Task: estimate the PW91 result for Ba2AgSb(1 1 0) (space group Fm-3m) (8.7 Å slab).
Answer: ionization potential 2.89 eV